Calculated properties

At the r2SCAN level, an oxygen vacancy next to a magnesium atom occupying an indium lattice site (V<sub>O</sub>–Mg<sub>In</sub>) in bixbyite In<sub>2</sub>O<sub>3</sub> [Ia-3] (charge state +1, at the In site coordinated by 6 O at 2.13–2.23 Å) shows a Bader charge of In (mean over 2 atoms 3.3 Å from the defect's centre) of 1.86 e, a Bader charge of O (one atom 3.4 Å from the defect's centre) of -1.27 e, a Bader charge of In (one atom 3.6 Å from the defect's centre) of 1.92 e, a Bader charge of O (one atom 3.6 Å from the defect's centre) of -1.27 e, a Bader charge of O (one atom 3.7 Å from the defect's centre) of -1.27 e and a Bader charge of O (one atom 3.8 Å from the defect's centre) of -1.27 e. According to r²SCAN-D4//ωB97X-D3(BJ), the product complex of the gas-phase silylation Ni(CH2CHCH2)2 + SiH4 → Ni(CH2CHCH2)(SiH3) + CH3CHCH2 (singlet) (remark: not checked against measurements) has an enthalpy at 298 K relative to the separated reactants of -63.6 kJ/mol. At the PBEsol ΔSCF on HSE06 geometries level, an O atom (bonded to 1 H at 0.99 Å and 2 Si at 1.74 to 1.75 Å; bonded to the added H; 3.5 Å into the amorphous SiO2 from the interface) at interstitial H (charge +1; 4.3 Å into the amorphous SiO2 from the interface) in a stack of SiO<sub>2</sub>/Si(110) interface (remark: atoms' shifts narrowly missed their lab check; one small model of the interface) shows a core-level O 1s binding-energy shift (relative to the mean line inside the amorphous SiO2 without the defect) of 3.49 eV, an initial-state part of the O 1s shift (relative to the mean line inside the amorphous SiO2 without the defect) of 3.54 eV and a final-state (screening) part of the O 1s shift (relative to the mean line inside the amorphous SiO2 without the defect) of -0.05 eV. At the scalar-relativistic r²SCAN level, an isolated Ar⁰–Se⁰ atom pair (lowest-energy spin-unrestricted solution found) shows an expectation value of S² (1.1 Å apart) of 0.00, an expectation value of S² (1.2 Å apart) of 0.00, an expectation value of S² (1.3 Å apart) of 0.00, an expectation value of S² (1.4 Å apart) of 0.00, an expectation value of S² (1.5 Å apart) of 0.00 and an expectation value of S² (1.6 Å apart) of 0.00. According to RPBE//rev-vdW-DF2, decomposition of adsorbed Ti(HBr)(NH<sub>2</sub>) to adsorbed Ti(NH<sub>2</sub>) and adsorbed HBr on N/Ti-terminated TiN(100) (remark: freeing the products takes more than this barrier; a reactant or product has no intact minimum) has an activation barrier from the adsorbed reactant of 0.46 eV. According to r²SCAN + one-dimensional multiphonon theory with HSE06 coupling, a rhenium atom occupying a hafnium lattice site (Re<sub>Hf</sub>) in m-HfO<sub>2</sub> (net magnetization 2 μB (q = +1), 3 μB (q = 0)) (remark: a lower electronic state was found; from an extrapolated curve; other routes probably dominate; depends on where the coupling is taken; such values missed their lab check badly, and real capture can be far faster) has a direct multiphonon capture cross-section at 300 K (electron capture at charge +1) of 4e-15 cm². According to ωB97M-V//ωB97X-D3(BJ), the gas-phase ion-pair formation e⁻ + TaMe2 → TaMe⁺ + CH3⁻ + e⁻ (remark: not checked against measurements) has a thermochemical threshold energy at 0 K of 10.00 eV. According to unimolecular rate theory on r²SCAN-D4//PBE0-D3(BJ), gaseous MoO2Cl (10 Pa in a N<sub>2</sub> background of 100 Pa) (remark: the same calculation in ωB97M-V missed its lab check on main-group rates) has a log10 of an upper bound on the total one-step unimolecular decomposition rate in s⁻¹ (100 °C) of -49.2, a log10 of an upper bound on the total one-step unimolecular decomposition rate in s⁻¹ (200 °C) of -36.1, a log10 of an upper bound on the total one-step unimolecular decomposition rate in s⁻¹ (300 °C) of -27.7 and a log10 of an upper bound on the total one-step unimolecular decomposition rate in s⁻¹ (400 °C) of -21.8. According to LDA, tetragonal (P42/nmc) ZrO2 with Ge on 6.25% of the cation sites (clamped to the polar phase's (001) plane at +2% biaxial strain, in its own lowest orientation, one quasi-random Zr30Ge2O64 cell) (remark: the same calculation in r2SCAN+rVV10 missed its lab check; the tetragonal cell is distorted, and is tetragonal only on average) has an energy relative to the polar Pca21 film of -15.0 meV per formula unit. According to binary-encounter-Bethe (BEB) theory on Hartree-Fock orbitals with an ωB97M-V threshold, gaseous RuCl4 (name: ruthenium tetrachloride) (remark: not checked against measurements; Hartree-Fock's electronic state may differ from DFT's; a ground state's spin is unsure) has a peak total electron-impact ionization cross section of 16.1 Å² and an electron energy at the peak of the ionization cross section of 75 eV. According to ωB97M-V//ωB97X-D3(BJ), gaseous CF2BrI (name: bromodifluoroiodomethane) has a root-mean-square radius of the extra electron's orbital in the relaxed anion of 2.2 Å. According to rev-vdW-DF2, solid Ga(C4H10NO)(Me)2 (C4H10NO has SMILES CNCCC[O-]) (molecular solid, space group P21, 2 formula units in the primitive cell) (remark: this method missed its lab check on differences between like compounds; this functional's sublimation energies depend on the pseudopotentials) has a static sublimation energy (no vibrations) of 118.0 kJ/mol, a sublimation enthalpy at 298 K of 112.9 kJ/mol, an energy to separate the crystal into unrelaxed molecules of 128.8 kJ/mol and an energy change of a free molecule on relaxing from its shape in the crystal of -10.7 kJ/mol. At the DD-PBE0 on r²SCAN geometries level, amorphous SiO<sub>2</sub> with one added Be atom (E<sub>F</sub> − E<sub>VBM</sub> = E<sub>g</sub>/2) (remark: not checked against measurements; a learned potential made the glass; no lower charge was tried) shows a most stable charge state of 2 e. According to r²SCAN+rVV10, a surface W atom (bonded to 10 W, and to Al of the adsorbate; level with the adsorbate-free surface's top heavy atom; one of 2 alike) beside reacted AlMe2(OiPr) (split into C4H10AlO (on W) and CH3 (on W)) on clean W(110) surface (adsorbate coverage of 0.88 per nm²) (remark: other products may be lower) has a shortest bond length W-W of 2.68 Å, a longest bond length W-W of 3.24 Å and a bond length W-Al (to the adsorbate) of 2.68 Å. At the RPBE-D3//r²SCAN+rVV10 level, YCp3 adsorbed on α-cristobalite SiO2(101) with 4.9 single silanols per nm² (adsorbed as the whole molecule, 0.61 per square nanometre) (remark: the same calculation in r2SCAN+rVV10 missed its lab check) shows an adsorption energy (negative if bound) of -1.17 eV. According to r2SCAN, an O atom (bonded to 2 In and 2 Zn at 1.91 to 2.31 Å) in a-InGaZnO<sub>4</sub> cooled at a rate of 270 × 10¹² K/s (quenched, defect-free, sample ID 7) (remark: such values missed their lab check; a learned potential made the glass) has a quadrupole coupling C_Q of ¹⁷O of -3.33 MHz and a field-gradient asymmetry η of 0.47. According to LAK + Boltzmann transport with a constant mean free path, orthorhombic Ni<sub>3</sub>B [Pnma] (DFT-r2SCAN optimised structure, c<sub>0</sub> < a<sub>0</sub> < b<sub>0</sub>) (remark: the same calculation in r2SCAN missed its lab check) has an apparent carrier density from the size of the mean Hall coefficient at 295 K of 8.83 ×10²² cm⁻³ and a Hall mobility at 295 K per nm of mean free path of 0.667 cm²/(V s). At the r²SCAN-D4//ωB97X-D3(BJ) level, gaseous Ru(allyl)Cl(CO) (name: (allyl)(carbonyl)chlororuthenium) (remark: not checked against measurements) shows a vertical ionization energy of 8.43 eV, an adiabatic ionization energy of 8.23 eV, a vertical electron affinity of 0.68 eV, an adiabatic electron affinity of 1.60 eV and an anion vertical detachment energy of 2.86 eV. According to r2SCAN, a substitutional platinum dopant (Pt<sub>Ge</sub>) in α-Ge (net magnetization 1 μB (q = +1), 0 μB (q = 0)) (remark: the spin is unsure; such values missed their lab check) has a relaxation energy (charge +1, from the geometry of charge 0) of 0.06 eV, a Huang Rhys factor (charge +1, from the geometry of charge 0) of 7.8, an effective phonon energy (charge +1, along the +1/0 configuration coordinate) of 8 meV, a relaxation energy (charge 0, from the geometry of charge +1) of 0.03 eV, a Huang Rhys factor (charge 0, from the geometry of charge +1) of 3.6 and an effective phonon energy (charge 0, along the +1/0 configuration coordinate) of 7 meV. According to r2SCAN, an O atom (bonded to 1 In, 1 Ga and 1 Zn; 2.82 Å from the defect) at an O vacancy holding two H (charge 0; as two H on metals; the missing O was bonded to 2 In and 2 Zn; nearest metals Zn at 1.8 Å, In at 2.2 Å, In at 2.4 Å, Zn at 3.0 Å and Ga at 3.4 Å) in amorphous oxide with a metal composition of In:Ga:Zn = 1:1:2 (remark: such values missed their lab check; a learned potential made the glass) has a quadrupole coupling C_Q of ¹⁷O of 3.01 MHz and a field-gradient asymmetry η of 0.34. According to PBE0-D3(BJ)//ωB97X-D3(BJ), the gas-phase bond fission of CH<sub>2</sub>FBr yielding CH<sub>2</sub>Br + F (remark: not checked against measurements) has a bond dissociation energy at 0 K of 4.57 eV. At the r²SCAN+rVV10 level, the reaction SiCl2(g) + H* → SiHCl2* (insertion in a surface bond) at a surface Si atom on H-covered Si(001)-2×1, strained by −3.0% in its plane (2.22 nm² cell) (remark: not checked against measurements) shows an activation barrier (from the adsorbed state) of 0.50 eV, a transition-state energy (relative to the separated reactants) of -0.05 eV, a reverse barrier of 1.95 eV and an overall barrier (largest rise from any state to a later one) of 0.50 eV. According to r²SCAN + spin-orbit coupling + Boltzmann transport with a constant mean free path, PdBi [Cmc21] (r2SCAN structure, axes b < a < c) (remark: the same calculation in r2SCAN missed its lab check) has an apparent carrier density from the size of the mean Hall coefficient at 295 K of 3.44 ×10²² cm⁻³ and a Hall mobility at 295 K per nm of mean free path of 1.15 cm²/(V s). At the ωB97X-D3(BJ) level, gaseous ZrS2⁺ (doublet, cation of: zirconium disulfide) shows a zero-point energy of 0.066 eV. At the PBE0-D3(BJ) level, the gas-phase reaction Nb(NtBu)(NEt2)3 + H2 → Nb(NtBu)H(NEt2)2 + HNEt2 shows a magnitude of the transition state's imaginary frequency of 1145 cm-1, a H-H distance in the transition state (breaking bond) of 0.988 Å, a Nb-N distance in the transition state (breaking bond) of 2.173 Å, a N-H distance in the transition state (forming bond) of 1.380 Å and a Nb-H distance in the transition state (forming bond) of 2.077 Å. According to PBEsol, polar orthorhombic (Pca21) Hf0.5Zr0.5O2 with Lu on 6.25% of the cation sites and compensating vacancies on 1.56% of the O sites ((001) film at +2% biaxial strain, one quasi-random Hf15Zr15Lu2O63 cell, single domain, axis 1 the long one and 3 along the polarization as counted from fluorite) (remark: not checked against measurements) has a piezoelectric constant e33 of -1.85 C/m², a piezoelectric constant e31 of -2.48 C/m², a piezoelectric constant e32 of -1.73 C/m², a piezoelectric constant e15 of -0.49 C/m² and a piezoelectric constant e24 of 0.51 C/m². At the B3LYP-D4/C-PCM level, the transition state in the aqueous cleavage of the Si-C bond of Si(CH3)3-CH3 (a cluster model of a low-k organosilicate) by OH⁻ (3 further explicit waters, etchant at 1 mol/L, direct path with no adduct; at this point: Si-O forms, Si-C breaks and 2 H transfers) shows a Si-C distance (bond to the leaving group) of 2.666 Å, a magnitude of the imaginary frequency of 279 cm-1, a Si-O distance (forming bond) of 1.795 Å and an angle between the forming bond and the bond to the leaving group of 176 degrees. According to PBEsol on r²SCAN+rVV10 geometries, a freestanding (100)-oriented tetragonal Hf<sub>0.5</sub>Zr<sub>0.5</sub>O<sub>2</sub> (P42/nmc) thin film with a thickness of 8 cation layers (indexed on a 3.6 × 3.6 × 5.2 Å cell, Hf and Zr in alternate planes, in-plane lattice relaxed, with areas as cut, bare) (remark: not checked against measurements) has an energy of the crystal that it was cut from relative to the bulk monoclinic (P21/c) phase of 106.7 meV per cation. According to r2SCAN, an In atom (bonded to 6 O; 3.60 Å from the defect) at interstitial H (charge -1; as H on metal; nearest metals Zn at 1.7 Å, Zn at 1.7 Å, In at 3.0 Å, In at 3.2 Å and Ga at 3.3 Å) in amorphous In-Ga-Zn oxide (In:Ga:Zn = 3:1:2) (remark: such values missed their lab check, which had only other elements; a learned potential made the glass; the structure isn't a minimum in HSE06; usually not the lowest form at this charge; includes a lasting rearrangement of the glass) has a quadrupole coupling C_Q of ¹¹⁵In of -110 MHz and a field-gradient asymmetry η of 0.50. At the r²SCAN+rVV10 level, the reaction Zn(CH3)2(g) → ZnCH3* + CH3* (dissociative adsorption; ZnCH3 goes to the P atom and CH3 to the In atom) at two bonded surface atoms (bare In and bare P) on clean (110)-oriented InP surface (periodic surface cell, 1.47 nm²) shows a Zn-P distance at the transition state (a bond that the reaction forms) of 2.28 Å, a C-In distance at the transition state (a bond that the reaction forms) of 2.24 Å, a Zn-C distance at the transition state (a bond that the reaction breaks) of 2.56 Å and a lower bound on the transition state's imaginary frequency of 52 cm-1. At the HSE06 level, a silicon vacancy next to a titanium atom occupying a silicon lattice site (V<sub>Si</sub>–Ti<sub>Si</sub>) in 4H-SiC (4H polytype, charge -3, spin 1/2, on the hexagonal site of Si and the quasi-cubic site of Si, about C1 symmetry, nucleus: Si with 4 C at 1.83 to 1.91 Å, 1.83 Å from the atom with the most spin, the higher in isotropic coupling's size of 2 such) shows a net spin on the atom (in its Voronoi cell) of 0.008 electrons, a net s spin on the atom (in its PAW sphere) of -0.004 electrons, a net p spin on the atom (in its PAW sphere) of -0.008 electrons and a net d spin on the atom (in its PAW sphere) of 0.012 electrons. At the r²SCAN + T-matrix and Boltzmann transport level, the oxygen monovacancy (V_O) in periclase (MgO) (charge state +2, free-carrier scattering neglected, defect concentration 1 × 10²⁰ cm⁻³) (remark: this method missed its lab check on dopants that give free carriers; the defect's scattering is probably a little low; a lower structure may have been missed; this charge state may not be the stable one) shows a mean phonon-defect scattering rate (2 THz) of 1.3 ns⁻¹, a mean phonon-defect scattering rate (3 THz) of 6.1 ns⁻¹, a mean phonon-defect scattering rate (4 THz) of 15 ns⁻¹, a mean phonon-defect scattering rate (6 THz) of 48 ns⁻¹, a mean phonon-defect scattering rate (8 THz) of 160 ns⁻¹ and a mean phonon-defect scattering rate (12 THz) of 170 ns⁻¹.